DFT results

KNdS2 (R-3m), K interstitial (K_i), growth conditions most conducive to defect formation by r2SCAN+rVV10 with HSE06 band edges → E_f(q = +1, EF = E_VBM) -1.10 eV, E_f(q = 0, EF = E_VBM) 1.97 eV